DFT (r2SCAN) run on WCu2O4 (space group C2/c, no. 15) finished: bulk modulus B_0 = 64 GPa
DFT (r2SCAN) run on Pd3Ba2Ge (space group R-3m, no. 166) finished: bulk modulus B_0 = 73 GPa
r²SCAN+rVV10 run on La3Zn3As3N2 (space group P21/m) finished: bulk modulus B_0 = 66 GPa
r²SCAN+rVV10 run on Ti2Pb3O7 (space group Cmc2_1, no. 36) finished: bulk modulus B_0 = 79 GPa
DFT (r2SCAN) run on KP4N7 (space group Pnma) finished: bulk modulus B_0 = 127 GPa
DFT (r2SCAN) run on CmC6 (space group Cmcm, no. 63) finished: bulk modulus B_0 = 140 GPa
DFT (r2SCAN) run on Sc5AsS6 (space group P-1, no. 2) finished: bulk modulus B_0 = 66 GPa
r²SCAN+rVV10 run on LiBiO2(OH)2 (space group C2/m) finished: bulk modulus B_0 = 53 GPa
DFT (r2SCAN) run on Th2La6O8Te5 (space group I4/mmm, no. 139) finished: bulk modulus B_0 = 63 GPa
DFT (r2SCAN) run on Zr4Y4N7 (space group P2/m, no. 10) finished: bulk modulus B_0 = 190 GPa
DFT-PBEsol run on Hf4Ta2TlB8Bi (space group Imm2, no. 44) finished: bulk modulus B_0 = 147 GPa
DFT (r2SCAN) run on Cr6FeMn5N12 (space group P4/mmm, no. 123) finished: bulk modulus B_0 = 240 GPa
DFT (r2SCAN) run on ZnRa2TeO6 (space group R-3m, no. 166) finished: bulk modulus B_0 = 112 GPa
DFT (r2SCAN) run on orthorhombic NiYO3 finished: bulk modulus B_0 = 198 GPa
r²SCAN+rVV10 run on IrSnPdSbS2 (space group Pca2_1, no. 29) finished: bulk modulus B_0 = 133 GPa
DFT (r2SCAN) run on Sn3Ga16Zn5Sb24 (space group P2, no. 3) finished: bulk modulus B_0 = 51 GPa
DFT (r2SCAN) run on Ta4TiC5 (space group R-3m, no. 166) finished: bulk modulus B_0 = 322 GPa
DFT (r2SCAN) run on Lu7As3Se6 (space group P-31m) finished: bulk modulus B_0 = 58 GPa
DFT (r2SCAN) run on Y2Ca3Ge5 (space group Cmcm, no. 63) finished: bulk modulus B_0 = 63 GPa
r²SCAN+rVV10 run on ZrY6N6F2 (space group R-3m, no. 166) finished: bulk modulus B_0 = 145 GPa
r²SCAN+rVV10 run on Mn2Sr3O8 (space group R-3m, no. 166) finished: bulk modulus B_0 = 96 GPa
DFT (r2SCAN) run on In2Cu5Ti (space group P4/mmm, no. 123) finished: bulk modulus B_0 = 125 GPa
r²SCAN+rVV10 run on Cs2S4O13 (space group P-1, no. 2) finished: bulk modulus B_0 = 18 GPa
DFT (r2SCAN) run on Sc5MgN6 (space group C2/m, no. 12) finished: bulk modulus B_0 = 198 GPa
DFT (r2SCAN) run on Rh (space group Fm-3m) finished: bulk modulus B_0 = 282 GPa; vs experiment: bulk modulus = 270.4 GPa (298 K, isothermal)
DFT (r2SCAN) run on AlSr3NaSb2Se2 (space group P2/m, no. 10) finished: bulk modulus B_0 = 39 GPa
DFT (r2SCAN) run on V11IrMg6O36 (space group Cm, no. 8) finished: bulk modulus B_0 = 78 GPa
r²SCAN+rVV10 run on Sc5AsS4 (space group Immm, no. 71) finished: bulk modulus B_0 = 105 GPa
DFT (r2SCAN) run on Cu29Se16 (space group P-1) finished: bulk modulus B_0 = 32 GPa
DFT (r2SCAN) run on TiZr2Sr4O8Se2 (space group Pc, no. 7) finished: bulk modulus B_0 = 87 GPa
DFT (r2SCAN) run on Rb6OSeF2 (space group R-3, no. 148) finished: bulk modulus B_0 = 15 GPa
DFT (r2SCAN) run on BeCuAgGeS4 (space group I-4, no. 82) finished: bulk modulus B_0 = 80 GPa